{"formula": "gas-phase reaction Ti(NEt2)4 + H2O → Ti(NEt2)3(OH) + HNEt2", "xc": "ωB97M(2)//PBE0-D3(BJ)", "remark": "not checked against measurements", "reaction enthalpy at 298 K [kJ/mol]": -62.4}
{"formula": "the sublimation 1/2 Al2(C8H15N2)2(Et)4(s) → AlC12H25N2(g) (C8H15N2 has SMILES CCC(C)N=C1CCC[N-]1)", "case": "molecular crystal, space group P21/c, 2 formula units per primitive cell", "xc": "r2SCAN-D4//rev-vdW-DF2", "remark": "the same calculation in rev-vdW-DF2 missed its lab check on differences between like compounds", "static sublimation energy (no vibrations) [kJ/mol]": 131.6, "sublimation enthalpy at 298 K (estimated as the static energy minus 2RT) [kJ/mol]": 126.7}
{"formula": "interstitial H in non-crystalline In-Zn oxide of metal ratio In:Zn = 2:1", "xc": "HSE06 (relaxed in HSE06) + transition-state theory with r2SCAN prefactors", "remark": "a learned potential made the glass; the activation energy is too high, to judge by measurements", "standard deviation over samples of the activation energy of the defect's diffusivity (charge +1, 100 to 400 °C) [eV]": 0.19}
{"formula": "β-Ga2O3 (space group C2/m) doped with 9.5×10²⁰ cm⁻³ Ta substituting for 2.5% of the Ga", "case": "neutral dopant in a periodic supercell, site coordinated by 6 O, undoped r2SCAN lattice parameters, without SOC", "xc": "TASK on r2SCAN geometries", "remark": "not checked against measurements", "computed mean energy of the majority-spin Ta d level in the gap (above the valence band edge) [eV]": 3.65, "computed bottom of the majority-spin Ta d level in the gap (above the valence band edge) [eV]": 3.64, "computed top of the majority-spin Ta d level in the gap (above the valence band edge) [eV]": 3.66, "filling of the majority-spin Ta d level in the gap [%]": 100, "share on Ta of the majority-spin Ta d level in the gap [%]": 78}